DFT results

[HSE06 on r²SCAN+rVV10 geometries] t-phase ZrO2 (P42/nmc) with 6.25% Al (cation-site basis) and 1.56% compensating O vacancies (O-site basis), coherent with the (111) plane of the polar phase at -2% biaxial strain, in its own most stable orientation, one SQS supercell (Zr30Al2O63) (remark: not checked against measurements): computed band gap E_g (counting any defect levels) = 5.43 eV
[HSE06 on r²SCAN+rVV10 geometries] polar orthorhombic (Pca21) HfO2 with Gd on 3.12% of the cation sites and F on 1.56% of the anion sites, stress-free, one quasi-random Hf31GdO63F cell, uniform polarization reversal with the polar and spacer layers swapping roles (remark: another path to the same state is lower; 4f levels left out): computed band gap E_g (at the transition state) = 6.69 eV
[LDA] polar orthorhombic (Pca21) HfO2 with Ce on 12.5% of the cation sites, with the dopants filling adjacent cation planes in turn, normal to the polar phase's b axis, stress-free, Hf28Ce4O64 cell (remark: not checked against measurements): computed band gap E_g (counting any defect levels) = 2.12 eV
[HSE06 on r²SCAN+rVV10 geometries] zincblende ZnO with 8.33% Mg cation substitution, fully relaxed, single Zn44Mg4O48 SQS (remark: this method missed its lab check): computed band gap E_g (counting any defect levels) = 2.62 eV
[HSE06 on r²SCAN+rVV10 geometries] polar orthorhombic (Pca21) ZrO2 with Mn on 6.25% of the cation sites and compensating vacancies on 3.12% of the O sites, stress-free, one quasi-random Zr30Mn2O62 cell, uniform polarization reversal with the polar and spacer layers swapping roles: computed band gap E_g (at the transition state) = 3.77 eV
[HSE06 on r²SCAN+rVV10 geometries] Y/Ta co-substituted Pca2₁ ZrO2 (Y on 6.25% of cation sites, Ta on 6.25% of cation sites), (001) film, equibiaxial strain 0%, one SQS realization (Zr28Y2Ta2O64), lowest unconstrained path found for polarization switching in 32 f.u.: computed band gap E_g (at the transition state) = 5.48 eV
[HSE06 on r²SCAN+rVV10 geometries] Lu-doped polar orthorhombic HfO2 (Pca2₁) with Lu on 6.25% of cation sites and charge-compensating vacancies on 1.56% of O sites, σ = 0, Hf30Lu2O63 SQS (one configuration), lowest path found for P reversal of 32 f.u., no constraint on the path: computed band gap E_g (at the transition state) = 4.95 eV
[HSE06 on r²SCAN+rVV10 geometries] Pca2₁ HfO2 with Zr on 25% of cation sites, the dopants filling neighbouring cation planes one after another along a, zero stress, Hf24Zr8O64 supercell, lowest-energy unconstrained polarization switching path found for 32 formula units: computed band gap E_g (at the transition state) = 5.78 eV